Relaxed structures from a DFT study of CH3O adsorbed on Ru(0001) precovered with 0.6 cymene per nm²

They can include metastable forms and reference structures, such as a clean host or a free molecule. Learned potentials proposed many of the starting structures, and made any amorphous part.

A slab (C11H17ORu100), relaxed in rev-vdW-DF2 with the first 50 atoms held:
129
Lattice="13.5531 0 0 -6.7765 11.7373 0 0 0 25" pbc="T T F"
Ru 0 1.565 6
Ru 2.711 1.565 6
Ru 5.421 1.565 6
Ru 8.132 1.565 6
Ru 10.842 1.565 6
Ru -1.355 3.912 6
Ru 1.355 3.912 6
Ru 4.066 3.912 6
Ru 6.777 3.912 6
Ru 9.487 3.912 6
Ru -2.711 6.26 6
Ru 0 6.26 6
Ru 2.711 6.26 6
Ru 5.421 6.26 6
Ru 8.132 6.26 6
Ru -4.066 8.607 6
Ru -1.355 8.607 6
Ru 1.355 8.607 6
Ru 4.066 8.607 6
Ru 6.776 8.607 6
Ru -5.421 10.955 6
Ru -2.711 10.955 6
Ru 0 10.955 6
Ru 2.711 10.955 6
Ru 5.421 10.955 6
Ru 1.355 0.782 8.138
Ru 4.066 0.782 8.138
Ru 6.777 0.782 8.138
Ru 9.487 0.782 8.138
Ru 12.198 0.782 8.138
Ru 0 3.13 8.138
Ru 2.711 3.13 8.138
Ru 5.421 3.13 8.138
Ru 8.132 3.13 8.138
Ru 10.843 3.13 8.138
Ru -1.355 5.477 8.138
Ru 1.355 5.477 8.138
Ru 4.066 5.477 8.138
Ru 6.777 5.477 8.138
Ru 9.487 5.477 8.138
Ru -2.711 7.825 8.138
Ru 0 7.825 8.138
Ru 2.711 7.825 8.138
Ru 5.421 7.825 8.138
Ru 8.132 7.825 8.138
Ru -4.066 10.172 8.138
Ru -1.355 10.172 8.138
Ru 1.355 10.172 8.138
Ru 4.066 10.172 8.138
Ru 6.777 10.172 8.138
Ru 8.128 1.565 10.25
Ru 0.001 6.261 10.24
Ru -0.001 1.559 10.272
Ru 2.714 1.562 10.281
Ru 5.425 1.566 10.279
Ru 10.844 1.564 10.281
Ru -1.355 3.92 10.293
Ru 1.364 3.913 10.285
Ru 4.069 3.911 10.278
Ru 6.777 3.908 10.279
Ru 9.489 3.912 10.274
Ru -2.712 6.255 10.282
Ru 2.714 6.252 10.282
Ru 5.423 6.262 10.277
Ru 8.134 6.261 10.268
Ru -4.072 8.612 10.267
Ru -1.349 8.608 10.284
Ru 1.35 8.612 10.289
Ru 4.073 8.61 10.274
Ru 6.777 8.609 10.272
Ru -5.421 10.951 10.272
Ru -2.712 10.956 10.27
Ru 0.005 10.963 10.277
Ru 2.706 10.957 10.277
Ru 5.424 10.957 10.267
Ru 1.354 0.787 12.344
Ru 4.021 0.768 12.335
Ru 12.233 0.76 12.333
Ru 0.02 3.074 12.326
Ru 2.714 3.129 12.34
Ru 4.073 5.471 12.339
Ru 6.77 5.52 12.328
Ru 9.491 5.52 12.329
Ru -2.763 7.844 12.324
Ru 5.42 7.822 12.343
Ru 8.138 7.818 12.342
Ru 2.758 7.853 12.329
Ru -1.38 10.144 12.336
Ru 1.363 10.123 12.346
Ru -4.072 10.167 12.337
Ru 4.085 10.152 12.334
Ru 6.776 10.173 12.338
Ru 6.735 0.749 12.443
Ru 9.502 0.774 12.359
Ru 5.384 3.15 12.364
Ru 8.137 3.167 12.371
Ru 10.892 3.152 12.357
Ru -1.359 5.49 12.363
Ru 1.372 5.47 12.367
Ru 0.004 7.832 12.365
O 0.008 6.264 13.837
C 6.696 2.28 14.355
H 11.299 2.973 14.406
C 7.934 0.174 14.47
C 9.199 0.895 14.513
C 7.929 3.033 14.525
H -1.156 9.974 14.527
C 6.661 0.844 14.586
C 9.175 2.337 14.592
H 5.766 2.831 14.604
H 4.557 0.581 14.847
H 1.201 10.849 14.75
H 7.868 4.047 14.929
H 10.053 0.377 14.961
C 10.394 3.062 15.082
H 10.203 4.129 15.251
C 0.009 6.276 15.27
C 5.489 0.276 15.379
C -1.288 10.497 15.504
H 0.004 5.237 15.634
H -0.889 6.806 15.623
H 0.917 6.79 15.621
H -2.241 10.141 15.92
H 10.763 2.596 16.014
H -0.469 10.143 16.153
H 5.363 2.004 16.733
C 5.452 0.909 16.781
H 6.372 0.665 17.338
H 4.595 0.523 17.351

A slab (C11H17ORu100), relaxed in rev-vdW-DF2 with the first 50 atoms held:
129
Lattice="13.5531 0 0 -6.7765 11.7373 0 0 0 25" pbc="T T F"
Ru 0 1.565 6
Ru 2.711 1.565 6
Ru 5.421 1.565 6
Ru 8.132 1.565 6
Ru 10.842 1.565 6
Ru -1.355 3.912 6
Ru 1.355 3.912 6
Ru 4.066 3.912 6
Ru 6.777 3.912 6
Ru 9.487 3.912 6
Ru -2.711 6.26 6
Ru 0 6.26 6
Ru 2.711 6.26 6
Ru 5.421 6.26 6
Ru 8.132 6.26 6
Ru -4.066 8.607 6
Ru -1.355 8.607 6
Ru 1.355 8.607 6
Ru 4.066 8.607 6
Ru 6.776 8.607 6
Ru -5.421 10.955 6
Ru -2.711 10.955 6
Ru 0 10.955 6
Ru 2.711 10.955 6
Ru 5.421 10.955 6
Ru 1.355 0.782 8.138
Ru 4.066 0.782 8.138
Ru 6.777 0.782 8.138
Ru 9.487 0.782 8.138
Ru 12.198 0.782 8.138
Ru 0 3.13 8.138
Ru 2.711 3.13 8.138
Ru 5.421 3.13 8.138
Ru 8.132 3.13 8.138
Ru 10.843 3.13 8.138
Ru -1.355 5.477 8.138
Ru 1.355 5.477 8.138
Ru 4.066 5.477 8.138
Ru 6.777 5.477 8.138
Ru 9.487 5.477 8.138
Ru -2.711 7.825 8.138
Ru 0 7.825 8.138
Ru 2.711 7.825 8.138
Ru 5.421 7.825 8.138
Ru 8.132 7.825 8.138
Ru -4.066 10.172 8.138
Ru -1.355 10.172 8.138
Ru 1.355 10.172 8.138
Ru 4.066 10.172 8.138
Ru 6.777 10.172 8.138
Ru 6.776 3.912 10.248
Ru 0 6.258 10.239
Ru 0 1.558 10.27
Ru 2.71 1.562 10.271
Ru 5.42 1.565 10.278
Ru 8.133 1.565 10.279
Ru 10.842 1.562 10.27
Ru -1.361 3.916 10.284
Ru 1.361 3.916 10.284
Ru 4.072 3.912 10.273
Ru 9.482 3.912 10.271
Ru -2.71 6.25 10.291
Ru 2.708 6.25 10.292
Ru 5.42 6.258 10.279
Ru 8.132 6.256 10.278
Ru -4.075 8.61 10.274
Ru -1.35 8.612 10.284
Ru 1.349 8.612 10.283
Ru 4.073 8.61 10.274
Ru 6.775 8.609 10.264
Ru -5.425 10.956 10.271
Ru -2.712 10.957 10.274
Ru 0.001 10.955 10.281
Ru 2.712 10.956 10.275
Ru 5.425 10.956 10.272
Ru 1.361 0.786 12.343
Ru 4.019 0.762 12.327
Ru 9.533 0.76 12.328
Ru 12.192 0.785 12.343
Ru 0.002 3.075 12.331
Ru 2.677 3.125 12.334
Ru 10.882 3.123 12.334
Ru -2.76 7.854 12.328
Ru 2.758 7.852 12.329
Ru 5.408 7.86 12.332
Ru 8.143 7.861 12.332
Ru 1.366 10.149 12.337
Ru -4.057 10.171 12.342
Ru -1.362 10.15 12.335
Ru 4.06 10.174 12.343
Ru 6.778 10.177 12.336
Ru 6.78 0.739 12.371
Ru 5.39 3.112 12.367
Ru 8.164 3.112 12.365
Ru -1.377 5.462 12.377
Ru 1.378 5.461 12.375
Ru 4.02 5.499 12.353
Ru 6.778 5.52 12.399
Ru 9.535 5.495 12.354
Ru -0.001 7.845 12.372
O -0.001 6.259 13.819
H 6.781 0.274 14.184
C 5.558 4.705 14.416
C 8.001 4.679 14.414
C 8.004 3.232 14.522
C 5.526 3.259 14.526
C 6.788 5.454 14.545
C 6.755 2.508 14.593
H 4.629 5.232 14.693
H 8.941 5.185 14.69
H 4.614 2.822 14.934
H 8.904 2.776 14.933
H 7.698 7.356 15.044
H 4.563 0.77 15.135
C 6.74 1.059 15.052
H 5.916 7.372 15.053
H 8.906 0.75 15.272
C -0.004 6.261 15.253
C 6.803 6.76 15.295
H -0.004 5.22 15.609
H -0.907 6.784 15.604
H 0.897 6.784 15.607
C 5.454 0.648 15.772
C 7.979 0.655 15.859
H -1.268 11.319 16.037
H 1.118 11.336 16.151
H 6.808 6.577 16.385
H 5.317 1.233 16.695
H 8.067 1.267 16.771

A slab (C11H17ORu100), relaxed in rev-vdW-DF2 with the first 50 atoms held:
129
Lattice="13.5531 0 0 -6.7765 11.7373 0 0 0 25" pbc="T T F"
Ru 0 1.565 6
Ru 2.711 1.565 6
Ru 5.421 1.565 6
Ru 8.132 1.565 6
Ru 10.842 1.565 6
Ru -1.355 3.912 6
Ru 1.355 3.912 6
Ru 4.066 3.912 6
Ru 6.777 3.912 6
Ru 9.487 3.912 6
Ru -2.711 6.26 6
Ru 0 6.26 6
Ru 2.711 6.26 6
Ru 5.421 6.26 6
Ru 8.132 6.26 6
Ru -4.066 8.607 6
Ru -1.355 8.607 6
Ru 1.355 8.607 6
Ru 4.066 8.607 6
Ru 6.776 8.607 6
Ru -5.421 10.955 6
Ru -2.711 10.955 6
Ru 0 10.955 6
Ru 2.711 10.955 6
Ru 5.421 10.955 6
Ru 1.355 0.782 8.138
Ru 4.066 0.782 8.138
Ru 6.777 0.782 8.138
Ru 9.487 0.782 8.138
Ru 12.198 0.782 8.138
Ru 0 3.13 8.138
Ru 2.711 3.13 8.138
Ru 5.421 3.13 8.138
Ru 8.132 3.13 8.138
Ru 10.843 3.13 8.138
Ru -1.355 5.477 8.138
Ru 1.355 5.477 8.138
Ru 4.066 5.477 8.138
Ru 6.777 5.477 8.138
Ru 9.487 5.477 8.138
Ru -2.711 7.825 8.138
Ru 0 7.825 8.138
Ru 2.711 7.825 8.138
Ru 5.421 7.825 8.138
Ru 8.132 7.825 8.138
Ru -4.066 10.172 8.138
Ru -1.355 10.172 8.138
Ru 1.355 10.172 8.138
Ru 4.066 10.172 8.138
Ru 6.777 10.172 8.138
Ru -0.002 1.569 10.273
Ru 2.708 1.567 10.274
Ru 5.419 1.567 10.285
Ru 8.128 1.56 10.267
Ru 10.849 1.565 10.258
Ru -1.352 3.913 10.278
Ru 1.354 3.913 10.271
Ru 4.067 3.91 10.278
Ru 6.772 3.913 10.299
Ru 9.489 3.92 10.257
Ru -2.714 6.256 10.278
Ru -0.003 6.262 10.274
Ru 2.708 6.259 10.281
Ru 5.418 6.264 10.251
Ru 8.128 6.262 10.277
Ru -4.067 8.61 10.283
Ru -1.356 8.605 10.275
Ru 1.349 8.61 10.286
Ru 4.069 8.608 10.282
Ru 6.779 8.604 10.273
Ru -5.42 10.956 10.274
Ru -2.715 10.955 10.272
Ru 0 10.957 10.277
Ru 2.71 10.951 10.273
Ru 5.415 10.955 10.268
Ru 1.354 0.783 12.34
Ru 4.064 0.788 12.341
Ru 6.74 0.764 12.339
Ru 12.237 0.758 12.332
Ru 0.005 3.131 12.341
Ru 2.677 3.102 12.336
Ru 8.16 3.1 12.342
Ru -1.358 5.48 12.341
Ru 1.312 5.453 12.329
Ru 9.522 5.507 12.333
Ru -2.712 7.815 12.341
Ru -0.028 7.826 12.338
Ru -4.073 10.175 12.339
Ru -1.354 10.173 12.339
Ru 1.342 10.199 12.332
Ru 4.071 10.22 12.327
Ru 6.784 10.214 12.331
Ru 9.494 0.794 12.354
Ru 5.411 3.079 12.354
Ru 10.835 3.116 12.355
Ru 4.029 5.457 12.366
Ru 6.802 5.466 12.393
Ru 2.667 7.849 12.377
Ru 8.177 7.849 12.352
Ru 5.427 7.874 12.37
O 9.591 2.274 13.901
H 2.2 8.126 14.16
C 5.427 4.874 14.421
C 6.647 6.997 14.409
C 4.166 5.579 14.525
C 6.697 5.556 14.535
C 5.404 7.729 14.529
C 4.146 7.023 14.587
H 5.411 3.809 14.706
H 7.561 7.547 14.69
H 3.326 5.019 14.933
H 5.466 8.739 14.932
H 8.797 5.33 15.028
C 2.888 7.746 15.036
H 7.828 3.834 15.152
H 1.546 6.013 15.205
H 3.706 9.783 15.158
C 9.845 2.064 15.292
C 7.813 4.92 15.32
H 10.742 1.435 15.405
H 8.978 1.558 15.746
H 10.017 3.034 15.784
C 1.905 6.862 15.809
C 3.157 9.057 15.781
H 2.2 9.527 16.049
H 1.019 7.454 16.082
H 7.674 5.104 16.402
H 2.369 6.476 16.731
H 3.729 8.871 16.705

A slab (C11H17ORu100), relaxed in rev-vdW-DF2 with the first 50 atoms held:
129
Lattice="13.5531 0 0 -6.7765 11.7373 0 0 0 25" pbc="T T F"
Ru 0 1.565 6
Ru 2.711 1.565 6
Ru 5.421 1.565 6
Ru 8.132 1.565 6
Ru 10.842 1.565 6
Ru -1.355 3.912 6
Ru 1.355 3.912 6
Ru 4.066 3.912 6
Ru 6.777 3.912 6
Ru 9.487 3.912 6
Ru -2.711 6.26 6
Ru 0 6.26 6
Ru 2.711 6.26 6
Ru 5.421 6.26 6
Ru 8.132 6.26 6
Ru -4.066 8.607 6
Ru -1.355 8.607 6
Ru 1.355 8.607 6
Ru 4.066 8.607 6
Ru 6.776 8.607 6
Ru -5.421 10.955 6
Ru -2.711 10.955 6
Ru 0 10.955 6
Ru 2.711 10.955 6
Ru 5.421 10.955 6
Ru 1.355 0.782 8.138
Ru 4.066 0.782 8.138
Ru 6.777 0.782 8.138
Ru 9.487 0.782 8.138
Ru 12.198 0.782 8.138
Ru 0 3.13 8.138
Ru 2.711 3.13 8.138
Ru 5.421 3.13 8.138
Ru 8.132 3.13 8.138
Ru 10.843 3.13 8.138
Ru -1.355 5.477 8.138
Ru 1.355 5.477 8.138
Ru 4.066 5.477 8.138
Ru 6.777 5.477 8.138
Ru 9.487 5.477 8.138
Ru -2.711 7.825 8.138
Ru 0 7.825 8.138
Ru 2.711 7.825 8.138
Ru 5.421 7.825 8.138
Ru 8.132 7.825 8.138
Ru -4.066 10.172 8.138
Ru -1.355 10.172 8.138
Ru 1.355 10.172 8.138
Ru 4.066 10.172 8.138
Ru 6.777 10.172 8.138
Ru 5.42 1.565 10.249
Ru 0.002 6.261 10.241
Ru -0.001 1.558 10.273
Ru 2.714 1.566 10.281
Ru 8.129 1.568 10.276
Ru 10.844 1.562 10.278
Ru -1.363 3.915 10.281
Ru 1.361 3.916 10.292
Ru 4.069 3.909 10.272
Ru 6.778 3.908 10.276
Ru 9.484 3.908 10.281
Ru -2.713 6.254 10.284
Ru 2.713 6.252 10.284
Ru 5.42 6.26 10.267
Ru 8.127 6.26 10.28
Ru -4.071 8.611 10.27
Ru -1.348 8.605 10.295
Ru 1.348 8.612 10.282
Ru 4.072 8.611 10.27
Ru 6.773 8.609 10.271
Ru -5.423 10.951 10.268
Ru -2.714 10.955 10.278
Ru 0.003 10.959 10.275
Ru 2.71 10.951 10.269
Ru 5.421 10.953 10.273
Ru 1.323 0.776 12.334
Ru 9.525 0.768 12.33
Ru 12.196 0.782 12.342
Ru 0.005 3.074 12.329
Ru 10.838 3.126 12.339
Ru 4.051 5.514 12.331
Ru 6.784 5.52 12.329
Ru 9.486 5.476 12.339
Ru -2.769 7.834 12.324
Ru 5.42 7.824 12.34
Ru 8.137 7.819 12.341
Ru 2.755 7.852 12.331
Ru -4.105 10.15 12.331
Ru 1.393 10.149 12.332
Ru 4.058 10.173 12.343
Ru 6.778 10.17 12.338
Ru 4.037 0.765 12.368
Ru 6.807 0.769 12.363
Ru 8.174 3.149 12.357
Ru 2.672 3.158 12.353
Ru 5.423 3.178 12.41
Ru -1.367 5.467 12.366
Ru 1.372 5.468 12.372
Ru 0.011 7.817 12.366
Ru -1.35 10.127 12.361
O 0.001 6.234 13.838
H -1.313 9.737 14.23
C 4.209 2.413 14.418
C 6.651 2.368 14.403
C 6.642 0.919 14.521
C 4.165 0.966 14.535
C 5.387 0.212 14.616
C 5.444 3.15 14.551
H 3.283 2.947 14.692
H 7.598 2.868 14.675
H 3.248 0.539 14.941
H 7.54 0.461 14.935
H 6.37 5.05 15.031
H 4.589 5.077 15.048
H -3.589 10.208 15.098
C -1.412 10.506 15.096
C 5.473 4.461 15.29
C 0.003 6.181 15.269
H 0.742 10.189 15.397
H 0.033 5.128 15.587
H -0.917 6.656 15.644
H 0.889 6.716 15.644
C -2.721 10.092 15.768
H -2.674 9.028 16.041
C -0.201 10.14 15.963
H -0.309 9.108 16.325
H 5.482 4.286 16.383
H -2.896 10.68 16.684
H -0.13 10.808 16.836
